crystal	space group	experiment	theory	result
As4Te3Se3	Cm	As2Se1.5Te1.5 (alloy, amorphous): optical gap 0.94 eV (optical absorption edge)	DFT-HSE06	calculated E_g^dir 0.57 eV; bandgap calculated with spin–orbit coupling (SOC) 0.42 eV
AuO2Sc	P63/mmc, hexagonal	-	DFT-r2SCAN	calculated E_g^dir 2.36 eV